{"compound": "AgCl surface with (100) orientation", "system": "reaction Ag* + Cl* + THF(g) → Ag vacancy + AgCl(THF)(g) at a top Ag atom (originally bonded to 4 Cl), 1.81 nm² cell", "method": "rev-vdW-DF2//r2SCAN+rVV10", "remark": "not checked against measurements; the whole slab distorted, so it may not be the real surface", "overall reaction energy, normalised to the number of atoms removed [eV]": 1.39}
{"compound": "α-cristobalite SiO2(101) slab bearing 4.9 single silanols (≡Si-OH) per square nanometer of surface", "system": "band of the torsion of OH bonded to Si (one mode per cell) at the reacting site before the step O-HfBr3* + NH3 → O-HfBr2(NH2)* + HBr (earlier: HfBr4 binds at O-H and loses Br as HBr), 1.6 nm² cell", "method": "DFT (PBEsol)", "remark": "not checked against measurements", "surface-normal component of the infrared intensity per cell [km/mol]": 1.8}
{"compound": "wurtzite AlN", "space_group": "P63mc", "system": "Tc on Al's site, charge +2, spin 1, about C3v symmetry, nucleus: Tc with 4 N at 1.89 to 1.94 Å, part of the defect and with the most spin", "method": "DD-PBE0 on HSE06 geometries", "remark": "transition-metal guests' couplings missed their lab check; the orbital term is left out, and may be large", "isotropic ⁹⁹Tc hyperfine coupling a [MHz]": -280, "⁹⁹Tc dipolar hyperfine constant b (A∥ = a + 2b) [MHz]": 25.6}
{"compound": "otherwise H-covered Si(110)", "system": "band of the antisymmetric Si-H stretch of SiH3 bonded to Si (one mode per cell) at the reacting site after the step Si2H6(g) → Si2H5* + H* (at two bonded surface atoms (bare Si and bare Ge)), 1.3 nm² cell", "method": "r2SCAN+rVV10", "remark": "not checked against measurements; the product may have lower forms", "surface-normal component of the infrared intensity per cell [km/mol]": 2.2}
{"compound": "single tungsten adatom on Ta(110) whose surface layer is a quarter Ga", "method": "r2SCAN+rVV10", "remark": "this method missed its lab check on metal adatoms; the added element's arrangement is assumed", "adatom adsorption energy E_ads (gas-phase atom as zero, negative if bound) [eV]": -6.499}
{"compound": "amorphous In-Ga-Zn oxide (In:Ga:Zn = 5:1:3)", "system": "Zn atom (bonded to 4 O; 3.86 Å from the defect) at an O vacancy holding two H (charge 0; as two H on metals; the missing O was bonded to 2 In, 1 Ga and 1 Zn; nearest metals Zn at 2.1 Å, Ga at 2.1 Å, In at 2.2 Å, In at 2.3 Å and In at 3.4 Å)", "method": "HSE06 on r2SCAN geometries", "remark": "such values missed their lab check; a learned potential made the glass", "⁶⁷Zn quadrupolar coupling constant C_Q [MHz]": -24.4}
{"compound": "SiCl4/Si-terminated NbSi2(10-12) with an F precoverage of 16.3 nm⁻²", "system": "1.53 nm² cell", "method": "rev-vdW-DF2", "remark": "this method missed its lab check on clean surfaces; the surface itself rearranges; the layer rearranges into a lower form than its reference; the layer has a lower arrangement that the search missed; may include a further rebuilding of the surface", "adsorption energy E_ads (negative = bound) [eV]": -0.31, "adsorption energy relative to that on the clean surface (positive = destabilized) [eV]": 0.09}
{"compound": "aqueous Si-O bond cleavage of SiF3-OAl(OH)3⁻ (Al silicate cluster model) by HF", "system": "3 further explicit waters, etchant at 1 mol/L, associative path", "method": "ωB97M-V/SMD//B3LYP-D4", "remark": "this method missed its lab check; includes the metal's uptake of water; the metal may hold too few waters; forms with a further bridge, which can be much lower, were left out", "reactant complex (RC) electronic energy relative to infinitely separated reactants [kJ mol⁻¹]": -54.9, "electronic energy of transition state 1 (silicon–fluorine bond formation) referenced to the infinitely separated reactants [kJ mol⁻¹]": -51.3, "relative electronic energy of the first intermediate (adduct, separated reactants = 0) [kJ mol⁻¹]": -88.3, "electronic energy ΔE of the second TS (transfer of 2 H) measured from the separated reactants [kJ mol⁻¹]": -57.9, "E_elec rel. to isolated reactants (2nd intermediate, adduct) [kJ mol⁻¹]": -73.9, "E_elec of the Si–O bond-forming transition state TS3 relative to the sum of the isolated reactant energies [kJ mol⁻¹]": -59.8}
{"compound": "Ti-doped antipolar orthorhombic Pbca ZrO2 with 12.5% of the cation sites occupied by Ti", "system": "clamped to the polar phase's (001) plane at +2% biaxial strain, in its own lowest orientation, one quasi-random Zr28Ti4O64 cell", "method": "HSE06 on r2SCAN+rVV10 geometries", "remark": "not checked against measurements", "calculated VBM–CBM gap (counting any defect levels) [eV]": 4.51}
{"compound": "decomposition of adsorbed Ir(Me-amd)(CO)2 into Ir(CH3NC(CH3)NCH2)(CO)2* plus H* on iridium ((111) facet) preloaded with 5.6 NH per square nanometre", "system": "1.61 nm² cell, Me-amd: N,N'-dimethylacetamidinate", "method": "harmonic transition-state theory on rev-vdW-DF2", "remark": "this method missed its lab check on clean surfaces' barriers; the layer has a lower arrangement that the search missed; the layer rearranges into a higher form than its reference, and a lower one may exist; the search may have missed a lower arrangement of the layer; may be too fast, as any rise to the separated fragments isn't counted", "log₁₀ of the forward rate constant kf (s⁻¹) at 200 °C": 5.1, "log₁₀ of the forward rate constant kf (s⁻¹) at 300 °C": 6.4, "log₁₀ of the forward rate constant kf (s⁻¹) at 400 °C": 7.3, "common logarithm of the reaction probability per surface collision from the gas phase at 300 °C, layer blocking not included": 0.0}
{"compound": "CH3OH adsorbed on Rh(211) precovered with 5.6 Cl per nm²", "system": "1.07 nm² cell", "method": "rev-vdW-DF2", "remark": "this method missed its lab check on clean surfaces", "adsorption energy E_ads (negative = bound) [eV]": -0.74, "adsorption energy relative to that on the clean surface (positive = destabilized) [eV]": 0.08}
{"compound": "Ti5Si3", "space_group": "P63/mcm", "system": "In migration by the vacancy mechanism, on Ti's site, paired with a vacancy of Ti", "method": "optB86b-vdW on r2SCAN geometries", "remark": "not checked against measurements", "vacancy–solute binding energy, positive for attraction [eV]": 0.28}
{"compound": "monoclinic hafnium oxide", "system": "lutetium substituting for hafnium neighboring indium substituting for hafnium, net spin 1 μB at charge -1 and 0 μB at charge -2, in a metastable form at charge -1", "method": "HISS", "remark": "one charge is never the lowest (negative U); the pair isn't bound at some charges; from an extrapolated curve; such values missed their lab check", "Franck–Condon relaxation energy in charge state -1 after a vertical transition from charge state -2 [eV]": 1.30, "dimensionless Huang–Rhys coupling constant S for the defect relaxing in charge state -1 from its charge -2 geometry": 43}
{"compound": "amorphous Ta2O5 with 4.7 OH per nm²", "system": "Al atom (in CH3AlCl; bonded to C and Cl, and to 3 O of the surface) of the adsorbed product of the step O-H* + AlMe2Cl → O-AlMeCl* + CH4, coverage 0.79 per nm²", "method": "PBEsol ΔSCF on r2SCAN+rVV10 geometries", "remark": "its lab check passed, but had no case like this; one small patch, and a learned potential made the glass; the surface is metastable, as it has a lower form; its calibration, in a metal, may not carry over; the product may have lower forms", "EB(Al 2p3/2) (adsorbate-free surface E_vac = 0, calibrated to one experimental line) [eV]": 78.29}
{"compound": "indium phosphide", "space_group": "F-43m, #216", "system": "Cd substituting for In at the P core of a 30° Shockley partial, Burgers vector 1/6⟨112⟩, line along ⟨110⟩, glide plane (111), core structure: glide set, with its core atoms paired along the line, one defect per 16.7 Å of line", "method": "HSE06 on r2SCAN geometries", "remark": "the same calculation in r2SCAN missed its lab check in Si; includes the potential of a charged line, which depends on the cell", "defect–dislocation binding energy for q = -1, positive for attraction [eV]": 0.41}
{"compound": "magnesium oxide", "system": "titanium substituting for magnesium neighboring lithium substituting for magnesium, in its lowest form at each charge", "method": "DFT (r2SCAN)", "remark": "not checked against measurements", "defect relaxation volume in charge state -1 at EF = E_VBM [Å^3]": 3.7, "defect relaxation volume in charge state -1 at EF = E_CBM [Å^3]": -6.1}
{"compound": "α-gallium oxide", "system": "sulfur substituting for oxygen, neutral", "method": "PBEsol (partly with r2SCAN force constants) + T-matrix", "remark": "not checked against measurements", "ν_res, lowest resonant scattering frequency of phonons, sharp or broad, from phase shifts [THz]": 3.1}
{"compound": "4H-silicon carbide", "system": "rhenium substituting for silicon, 4H polytype, charge +2, spin 1/2, on the quasi-cubic site of Si, about C1 symmetry, nucleus: Si with 4 C at 1.87 to 1.92 Å, 3.17 Å from the atom with the most spin", "method": "PBEsol on HSE06 geometries", "Voronoi atomic spin population ρ [electrons]": 0.027}
{"compound": "a rearranged form of amorphous Al2O3 with OH, after adsorbing 3.6 HF per nm²", "system": "1.11 nm² cell", "method": "r2SCAN+rVV10", "remark": "a rebuilt layer, which a real surface needn't reach; one patch of a glass that a learned potential made", "initial-state mean Bader charge of the surface aluminum atoms that go on to bond 2 added F [e]": 2.58, "mean Bader charge of surface Al bonded to 2 added F, after modification [e]": 2.61, "initial mean bond distance to back-bonded O neighbors, intact bonds, for surface Al that takes up 2 added F [Å]": 1.777, "post-modification average Al–O back-bond distance (unbroken bonds) at surface Al sites with 2 added F [Å]": 1.809}
{"compound": "C", "space_group": "Fd-3m", "system": "Ge on C's site next to Mg on C's site, in its lowest form at each charge", "method": "DD-r2SCAN", "minimum principal component of the elastic dipole tensor for q = 0 (positive = expansive) [eV]": 16.2, "median of the three elastic dipole tensor eigenvalues for the defect with charge 0 (positive when the crystal tends to expand) [eV]": 68.1, "largest principal value of the elastic dipole tensor in charge state 0 (positive for lattice expansion) [eV]": 68.1}
{"compound": "bilayer of GaSe-type GaInS2 (S-Ga-In-S from the bottom) on HfSe2 in AbC BccB stacking", "system": "sites lettered from the bottom, anions in capitals, strained to a common lattice", "method": "HSE06-D3(BJ) on r2SCAN+rVV10 geometries", "remark": "not checked against measurements; sensitive to the layer spacing, which this method didn't relax", "energy relative to AbC AbbA stacking [meV per unit cell]": 24.96}
{"compound": "Si-doped GaAlAs2 (P-4m2, 1.4×10²¹ cm⁻³, 12.5% of Ga sites substituted)", "system": "ordered alloy, periodic array of neutral dopants, at the undoped r2SCAN lattice, no spin-orbit coupling", "method": "LAK on r2SCAN geometries", "remark": "the same calculation in HSE06 missed its lab check", "cc component of the optical mass tensor for undoped host bands rigidly filled to the same electron density [mₑ]": 0.424, "free-carrier optical mass for light polarized perpendicular to c (rigid-band host, equal electron concentration) [mₑ]": 0.369}
{"compound": "CO* on Ni/Si-terminated NiSi(111) with 8.6 CO/nm² preadsorbed", "system": "1.16 nm² cell", "method": "r2SCAN+rVV10//rev-vdW-DF2", "remark": "the same calculation in rev-vdW-DF2 missed its lab check on clean surfaces; the layer rearranges into a higher form than its reference, and a lower one may exist", "adsorption energy E_ads (negative = bound) [eV]": -0.40, "adsorption energy relative to that on the clean surface (positive = destabilized) [eV]": 0.68}
{"compound": "ligand redistribution RhF6(g) + Ga(CH3)3(g) → Rh(CH3)F5(g) + Ga(CH3)2F(g)", "method": "r2SCAN-D4//ωB97X-D3(BJ)", "remark": "not checked against measurements; one step's saddle wasn't found in DFT", "ΔH≠ at T = 298 K, quartet spin surface, step 1 of 2, relative to separated reactants [kJ mol⁻¹]": -248.4}